Relaxed structures from a DFT study of As on Ga's site at the perfect screw dislocation in GaP (F-43m)

They can include metastable forms and reference structures, such as a clean host or a free molecule. Learned potentials proposed many of the starting structures, and made any amorphous part.

The defect in the dipole's cell (AsGa287P288, charge +2), relaxed in r2SCAN:
576
Lattice="20.4179 -18.8984 1.9269 19.8643 18.8984 -1.9277 0 0 15.4207" pbc="T T T"
Ga 28.946 9.837 -0.946
P 13.308 8.986 -0.715
P 26.707 9.092 -0.731
Ga 13.303 6.624 -0.645
Ga 15.532 9.786 -0.572
Ga 24.451 13.034 -0.576
P 17.792 5.89 -0.483
P 24.477 5.952 -0.546
Ga 20.01 6.702 -0.47
P 20.005 9.06 -0.51
Ga 22.228 9.868 -0.549
P 15.532 12.149 -0.538
P 22.224 12.228 -0.489
Ga 17.753 12.957 -0.454
Ga 17.818 3.534 -0.343
P 17.731 15.317 -0.311
Ga 19.946 16.138 -0.285
Ga 39.158 0.388 0.023
P 19.872 18.492 -0.03
Ga 5.567 0.457 0.097
As 28.944 0.569 0.084
P 24.724 -3.486 0.382
Ga 13.576 -2.843 0.367
P 5.476 2.804 0.37
Ga 34.617 3.484 0.396
Ga 26.964 -2.717 0.49
P 32.377 2.647 0.546
Ga 7.701 3.552 0.61
Ga 11.351 -6.054 0.738
P 11.395 -3.737 0.66
P 7.701 5.924 0.713
P 29.222 -6.674 0.819
Ga 30.084 6.681 0.854
P 30.083 9.04 0.933
Ga 9.932 6.666 1.03
P 9.938 9.036 0.953
P 9.09 -6.704 1.068
Ga 31.438 -5.901 1.151
P 31.409 -3.484 1.241
Ga 27.781 3.644 1.227
P 27.835 5.973 1.153
Ga 12.176 9.782 1.164
Ga 25.586 9.885 1.233
P 12.236 2.678 1.294
P 14.436 5.858 1.325
P 25.591 12.248 1.305
Ga 6.769 -2.664 1.45
Ga 16.659 6.658 1.421
Ga 23.352 6.735 1.391
P 16.654 9.02 1.372
P 23.357 9.092 1.363
Ga 18.877 9.826 1.419
Ga 14.406 12.932 1.374
P 4.556 -3.502 1.518
Ga 33.667 -2.806 1.526
P 10.303 -0.555 1.502
P 25.598 2.814 1.516
Ga 14.449 3.495 1.468
P 21.135 5.923 1.466
P 18.869 12.186 1.468
Ga 21.091 12.996 1.462
P 18.943 2.743 1.619
Ga 21.149 3.566 1.6
P 21.059 15.353 1.615
P 33.51 -0.453 1.843
Ga 12.441 0.353 1.845
Ga 25.628 0.474 1.815
P 16.823 -0.434 1.948
P 23.455 -0.376 1.904
Ga 2.201 0.421 1.925
Ga 19.024 0.391 1.897
Ga 35.777 0.364 1.933
P 6.688 -0.327 2.004
P 19.228 -16.155 2.197
Ga 21.446 -15.336 2.215
P 21.345 -3.542 2.206
Ga 16.885 -2.791 2.19
P 21.418 -12.977 2.349
P 19.151 -6.712 2.349
P 14.674 -3.606 2.314
Ga 23.557 -2.728 2.251
P 35.733 2.71 2.284
Ga 4.364 3.583 2.309
Ga 16.947 -12.243 2.388
Ga 23.642 -12.174 2.424
P 16.935 -9.883 2.441
Ga 19.162 -9.075 2.396
Ga 14.684 -5.965 2.441
Ga 21.373 -5.904 2.358
P 14.714 -13.053 2.479
P 23.638 -9.808 2.454
P 25.865 -6.638 2.519
Ga 10.197 -2.802 2.497
Ga 12.46 -9.111 2.645
Ga 25.862 -9.008 2.586
P 28.123 -3.482 2.558
P 8.825 2.883 2.623
Ga 31.263 3.501 2.612
P 12.461 -6.757 2.663
Ga 28.105 -5.881 2.697
P 31.223 5.863 2.712
Ga 8.745 0.562 2.896
Ga 28.951 9.852 2.911
P 11.078 5.869 3.023
P 32.598 -6.751 3.073
Ga 7.964 -5.863 3.055
P 28.978 2.903 3.106
Ga 11.077 3.495 3.121
Ga 26.701 6.735 3.129
P 13.297 9.018 3.141
P 26.713 9.092 3.129
P 7.988 -3.488 3.218
Ga 13.305 6.649 3.211
Ga 30.33 -2.835 3.258
P 24.478 5.954 3.312
P 20.002 9.053 3.344
Ga 15.527 9.798 3.282
Ga 22.225 9.862 3.306
P 15.521 12.162 3.315
Ga 24.448 13.026 3.272
P 34.811 -3.603 3.43
Ga 24.471 3.605 3.447
P 17.785 5.879 3.371
Ga 20.004 6.694 3.385
P 22.222 12.221 3.363
Ga 17.746 12.965 3.401
Ga 3.41 -2.725 3.503
P 15.585 2.703 3.454
P 22.274 2.78 3.547
Ga 17.804 3.519 3.512
P 17.717 15.326 3.545
Ga 37.03 -2.791 3.554
Ga 19.934 16.143 3.574
Ga 28.725 0.71 3.658
P 3.267 -0.38 3.833
P 20.155 -0.406 3.839
P 26.72 -0.369 3.816
P 36.964 -0.434 3.797
Ga 15.628 0.357 3.817
Ga 22.342 0.429 3.807
Ga 39.175 0.389 3.845
P 19.849 18.498 3.837
P 13.383 -0.46 3.918
Ga 5.449 0.425 3.917
Ga 32.606 0.387 3.922
P 22.566 -16.124 4.12
P 18.01 -3.581 4.129
Ga 20.219 -2.761 4.104
Ga 18.099 -15.376 4.153
P 24.688 -3.508 4.246
Ga 13.525 -2.81 4.221
P 5.488 2.795 4.227
P 18.068 -13.017 4.296
Ga 20.295 -12.207 4.284
P 20.283 -9.845 4.326
P 22.497 -6.677 4.311
Ga 18.032 -5.94 4.271
Ga 34.618 3.508 4.274
P 24.76 -12.955 4.357
Ga 15.818 -9.108 4.385
Ga 22.509 -9.042 4.366
P 15.812 -6.749 4.353
Ga 24.721 -5.879 4.406
Ga 26.91 -2.734 4.366
P 30.489 -0.582 4.375
Ga 13.6 -12.265 4.453
Ga 26.985 -12.173 4.53
P 13.592 -9.912 4.524
P 26.984 -9.812 4.536
P 11.28 -3.512 4.495
P 32.392 2.695 4.452
Ga 7.691 3.668 4.505
Ga 11.301 -5.905 4.586
P 7.684 6 4.582
P 29.23 -6.706 4.681
Ga 30.082 6.677 4.709
Ga 29.22 -9.073 4.758
P 9.941 9.043 4.812
P 30.082 9.037 4.783
P 9.082 -6.68 4.928
Ga 9.937 6.677 4.885
Ga 31.492 -6.065 5.002
P 27.84 5.947 5.026
P 31.539 -3.737 5.092
Ga 12.178 9.782 5.054
Ga 25.576 9.888 5.085
P 12.224 2.63 5.179
Ga 27.8 3.602 5.158
P 14.429 5.841 5.177
Ga 23.348 6.732 5.248
P 16.652 9.016 5.222
P 23.351 9.089 5.218
P 25.576 12.243 5.162
Ga 14.408 12.924 5.245
Ga 6.787 -2.701 5.278
Ga 14.442 3.47 5.332
P 21.131 5.922 5.32
Ga 16.654 6.651 5.276
Ga 18.877 9.826 5.271
P 18.872 12.188 5.318
Ga 21.096 13 5.314
P 4.562 -3.515 5.366
Ga 33.728 -2.843 5.381
P 25.593 2.808 5.378
Ga 8.717 0.519 5.513
P 18.94 2.742 5.47
Ga 21.146 3.565 5.456
P 21.069 15.36 5.463
P 33.79 -0.484 5.711
P 16.821 -0.441 5.742
Ga 19.014 0.388 5.717
Ga 25.605 0.47 5.72
P 6.579 -0.376 5.792
P 23.431 -0.378 5.777
Ga 2.195 0.42 5.81
Ga 35.947 0.369 5.789
Ga 12.352 0.317 5.914
P 19.228 -16.157 6.047
Ga 16.877 -2.795 6.029
Ga 21.445 -15.343 6.065
P 14.667 -3.613 6.136
P 21.336 -3.545 6.07
Ga 23.544 -2.728 6.119
P 35.764 2.708 6.136
Ga 4.361 3.582 6.15
P 21.418 -12.983 6.202
Ga 16.951 -12.235 6.248
P 19.149 -6.712 6.21
Ga 21.369 -5.906 6.218
P 14.722 -13.035 6.349
Ga 23.642 -12.18 6.279
P 16.937 -9.876 6.302
P 23.631 -9.819 6.309
Ga 19.162 -9.073 6.255
Ga 14.682 -5.971 6.281
Ga 25.859 -9.037 6.437
P 25.85 -6.671 6.368
P 28.093 -3.54 6.387
P 8.821 2.759 6.413
Ga 12.457 -9.112 6.468
P 12.454 -6.755 6.458
Ga 28.082 -5.91 6.544
Ga 31.186 3.513 6.501
Ga 10.198 -2.896 6.565
P 30.463 -0.613 6.637
P 31.21 5.874 6.577
Ga 28.945 9.84 6.766
Ga 7.945 -5.876 6.923
Ga 30.346 -2.944 6.92
P 10.291 -0.572 6.908
P 11.065 5.863 6.875
P 32.597 -6.755 6.991
P 28.963 2.756 7.015
Ga 11.038 3.495 6.951
Ga 26.689 6.757 6.972
P 13.308 8.985 6.998
P 26.704 9.103 6.976
P 7.949 -3.515 7.104
Ga 13.303 6.623 7.066
Ga 15.532 9.785 7.138
Ga 24.451 13.033 7.133
P 17.792 5.89 7.227
P 24.474 5.951 7.166
Ga 20.009 6.701 7.241
P 20.004 9.06 7.2
Ga 22.228 9.87 7.161
P 15.532 12.147 7.173
P 22.223 12.23 7.22
P 34.813 -3.613 7.318
P 15.611 2.709 7.315
Ga 24.472 3.598 7.312
Ga 17.753 12.957 7.257
Ga 37.027 -2.795 7.426
Ga 3.423 -2.717 7.352
P 22.266 2.779 7.403
Ga 17.817 3.532 7.368
P 17.732 15.317 7.4
Ga 19.946 16.137 7.426
Ga 32.529 0.323 7.566
P 3.348 -0.368 7.694
P 20.102 -0.404 7.696
P 26.704 -0.383 7.664
P 36.969 -0.441 7.711
Ga 15.792 0.367 7.668
Ga 22.294 0.426 7.662
Ga 39.167 0.388 7.732
P 19.872 18.492 7.683
P 13.642 -0.487 7.755
Ga 5.566 0.457 7.807
Ga 28.835 0.522 7.927
P 22.56 -16.122 7.978
Ga 18.114 -15.366 8.011
P 17.988 -3.576 7.984
Ga 20.197 -2.759 7.959
Ga 20.3 -12.205 8.138
Ga 18.02 -5.937 8.127
P 24.692 -3.523 8.096
Ga 13.578 -2.842 8.077
P 5.476 2.804 8.081
Ga 34.6 3.48 8.111
P 18.077 -13.011 8.151
P 24.761 -12.955 8.216
P 20.285 -9.846 8.181
Ga 15.808 -9.101 8.243
Ga 22.509 -9.044 8.222
P 15.797 -6.74 8.21
P 22.497 -6.683 8.166
Ga 26.908 -2.714 8.191
Ga 13.585 -12.246 8.313
Ga 24.72 -5.887 8.257
P 32.373 2.635 8.265
Ga 7.701 3.551 8.32
Ga 26.981 -12.156 8.415
P 13.574 -9.883 8.381
P 26.984 -9.798 8.406
Ga 11.352 -6.052 8.448
P 11.396 -3.735 8.37
P 7.701 5.923 8.425
P 29.224 -6.691 8.534
Ga 29.226 -9.064 8.618
Ga 30.079 6.694 8.565
P 30.084 9.051 8.645
Ga 9.932 6.664 8.743
P 9.938 9.032 8.666
P 9.091 -6.701 8.777
Ga 31.447 -5.936 8.872
Ga 27.817 3.677 8.926
P 27.827 6.002 8.864
Ga 12.178 9.776 8.883
Ga 25.586 9.888 8.945
P 31.436 -3.542 8.967
P 12.236 2.678 9.005
P 14.436 5.858 9.037
P 25.591 12.251 9.016
Ga 16.659 6.658 9.132
Ga 23.352 6.74 9.1
P 16.655 9.019 9.083
P 23.356 9.096 9.073
Ga 18.877 9.826 9.13
Ga 14.408 12.925 9.088
P 4.556 -3.502 9.228
Ga 33.679 -2.821 9.236
Ga 6.768 -2.664 9.16
P 10.305 -0.554 9.212
P 25.62 2.799 9.219
Ga 14.45 3.494 9.18
P 21.135 5.924 9.177
P 18.869 12.186 9.179
Ga 21.091 12.996 9.173
P 18.94 2.743 9.332
Ga 21.146 3.566 9.313
P 21.059 15.353 9.327
P 33.552 -0.467 9.541
Ga 25.569 0.432 9.532
P 23.398 -0.381 9.622
Ga 2.202 0.42 9.637
Ga 12.442 0.353 9.555
Ga 19.018 0.392 9.617
Ga 35.796 0.361 9.638
P 16.819 -0.434 9.664
P 6.687 -0.327 9.715
P 19.231 -16.155 9.907
Ga 21.447 -15.337 9.925
P 21.329 -3.55 9.916
Ga 16.884 -2.79 9.903
P 14.673 -3.605 10.026
Ga 23.535 -2.729 9.956
P 35.738 2.707 9.99
Ga 4.365 3.584 10.021
P 21.418 -12.978 10.059
Ga 16.945 -12.246 10.099
Ga 23.641 -12.176 10.135
Ga 19.159 -9.078 10.107
P 19.145 -6.717 10.061
Ga 21.365 -5.909 10.068
P 14.714 -13.054 10.191
P 16.933 -9.884 10.152
P 23.635 -9.812 10.165
P 25.861 -6.647 10.225
Ga 14.685 -5.962 10.152
P 28.12 -3.496 10.238
Ga 10.199 -2.802 10.207
Ga 25.86 -9.012 10.296
P 8.825 2.883 10.334
Ga 31.229 3.51 10.311
Ga 12.461 -9.105 10.357
P 12.462 -6.752 10.374
Ga 28.099 -5.878 10.4
P 31.226 5.872 10.419
Ga 28.861 0.575 10.512
Ga 8.745 0.561 10.606
Ga 28.95 9.858 10.622
P 11.078 5.868 10.735
P 32.601 -6.761 10.8
Ga 7.965 -5.862 10.766
P 28.972 2.884 10.796
Ga 11.077 3.495 10.832
Ga 26.703 6.744 10.839
P 26.713 9.1 10.844
P 7.989 -3.487 10.928
Ga 30.33 -2.828 10.932
Ga 13.305 6.647 10.925
P 13.298 9.016 10.858
P 24.479 5.959 11.018
Ga 15.529 9.796 10.995
Ga 22.226 9.863 11.017
P 15.522 12.16 11.03
Ga 24.449 13.025 10.985
P 34.817 -3.611 11.145
Ga 24.479 3.607 11.122
P 17.785 5.88 11.083
Ga 20.004 6.695 11.095
P 20.003 9.054 11.055
P 22.223 12.221 11.074
Ga 17.746 12.964 11.114
Ga 3.41 -2.726 11.214
P 15.585 2.703 11.166
Ga 17.803 3.519 11.225
Ga 37.032 -2.793 11.268
P 22.279 2.782 11.256
P 17.717 15.326 11.26
Ga 19.934 16.143 11.286
P 26.83 -0.328 11.433
P 3.267 -0.38 11.546
P 36.965 -0.436 11.513
Ga 15.627 0.357 11.532
Ga 22.338 0.43 11.53
P 13.383 -0.46 11.63
P 20.153 -0.404 11.563
Ga 5.448 0.425 11.629
Ga 32.6 0.357 11.589
Ga 39.175 0.389 11.56
P 19.847 18.498 11.552
P 22.567 -16.124 11.831
P 18.01 -3.58 11.843
Ga 20.219 -2.759 11.818
P 30.444 -0.552 11.849
Ga 18.101 -15.376 11.863
P 24.69 -3.502 11.939
Ga 13.526 -2.809 11.933
P 5.488 2.796 11.938
P 18.07 -13.016 12.006
Ga 20.296 -12.206 11.995
P 20.284 -9.844 12.037
P 22.499 -6.674 12.019
Ga 18.033 -5.939 11.983
Ga 26.894 -2.668 11.997
Ga 34.619 3.504 11.976
P 24.761 -12.955 12.069
Ga 15.819 -9.105 12.096
Ga 22.509 -9.039 12.076
P 15.813 -6.747 12.065
Ga 24.723 -5.871 12.107
P 32.394 2.679 12.128
Ga 13.599 -12.26 12.16
Ga 26.985 -12.171 12.241
P 13.595 -9.908 12.235
P 26.984 -9.81 12.247
P 11.28 -3.51 12.207
Ga 7.691 3.67 12.216
Ga 11.302 -5.903 12.298
P 7.685 6.002 12.293
P 29.229 -6.701 12.386
Ga 30.079 6.679 12.404
Ga 29.22 -9.068 12.468
P 9.94 9.048 12.522
P 30.082 9.039 12.493
P 9.082 -6.676 12.64
Ga 9.937 6.68 12.596
Ga 31.485 -6.05 12.718
P 27.845 5.935 12.734
P 31.526 -3.717 12.792
Ga 27.808 3.576 12.755
Ga 12.176 9.789 12.766
Ga 25.578 9.887 12.799
P 12.224 2.629 12.89
P 14.43 5.84 12.889
P 16.654 9.016 12.934
P 23.353 9.089 12.929
P 25.577 12.242 12.876
Ga 6.788 -2.701 12.989
Ga 14.442 3.47 13.044
P 21.132 5.924 13.031
Ga 16.654 6.651 12.987
Ga 23.349 6.732 12.953
Ga 18.878 9.825 12.982
P 18.873 12.187 13.029
Ga 14.406 12.927 12.957
Ga 21.097 12.999 13.025
P 4.563 -3.516 13.077
Ga 33.72 -2.853 13.089
P 25.602 2.829 13.064
Ga 8.717 0.519 13.224
P 18.943 2.743 13.182
Ga 21.149 3.568 13.16
P 21.07 15.359 13.174
Ga 25.696 0.495 13.301
P 33.769 -0.49 13.409
Ga 19.016 0.389 13.437
P 6.579 -0.376 13.502
P 16.823 -0.44 13.459
P 23.503 -0.36 13.48
Ga 2.194 0.421 13.523
Ga 35.934 0.365 13.502
Ga 12.351 0.317 13.625
Ga 16.878 -2.794 13.743
P 19.23 -16.157 13.757
Ga 21.447 -15.341 13.775
P 14.669 -3.613 13.849
P 21.353 -3.534 13.78
Ga 23.564 -2.711 13.813
P 35.764 2.707 13.841
P 21.42 -12.981 13.913
P 19.156 -6.707 13.921
Ga 21.378 -5.898 13.927
Ga 4.362 3.584 13.86
Ga 16.951 -12.235 13.957
Ga 23.644 -12.176 13.99
P 16.939 -9.875 14.012
P 23.634 -9.813 14.018
Ga 19.165 -9.069 13.965
Ga 14.683 -5.971 13.992
P 14.722 -13.038 14.055
Ga 25.862 -9.028 14.146
P 25.855 -6.659 14.073
P 28.081 -3.514 14.059
P 30.444 -0.539 14.129
P 8.821 2.759 14.123
Ga 12.457 -9.111 14.176
P 12.454 -6.754 14.169
Ga 28.085 -5.891 14.245
Ga 31.241 3.499 14.161
Ga 10.197 -2.896 14.276
P 31.199 5.861 14.276
Ga 7.945 -5.876 14.634
Ga 30.31 -2.894 14.591
P 10.29 -0.572 14.619
P 11.065 5.864 14.584
P 32.593 -6.743 14.703
P 28.949 2.784 14.696
Ga 11.038 3.496 14.661
Ga 26.696 6.743 14.676
P 7.949 -3.515 14.815
P 34.805 -3.609 15.032
P 15.611 2.709 15.026
Ga 24.472 3.602 14.996
Ga 37.022 -2.794 15.138
Ga 3.424 -2.717 15.062
P 22.272 2.78 15.109
P 26.791 -0.332 15.329
Ga 32.536 0.355 15.258
P 3.349 -0.368 15.404
P 20.134 -0.4 15.405
P 36.955 -0.44 15.426
Ga 15.789 0.367 15.38
Ga 22.337 0.428 15.358
P 13.64 -0.487 15.466
P 22.561 -16.121 15.689
Ga 18.116 -15.365 15.719
P 17.997 -3.573 15.695
Ga 20.21 -2.755 15.668
Ga 20.304 -12.2 15.848
Ga 18.023 -5.935 15.837
P 18.079 -13.009 15.86
P 24.763 -12.952 15.926
P 20.292 -9.839 15.891
Ga 22.518 -9.033 15.932
P 15.799 -6.741 15.921
P 22.513 -6.665 15.877
Ga 13.585 -12.255 16.018
Ga 15.808 -9.103 15.952
Ga 24.741 -5.865 15.964
Ga 26.983 -12.151 16.125
P 13.571 -9.889 16.089
P 26.986 -9.791 16.115
Ga 29.227 -9.053 16.327
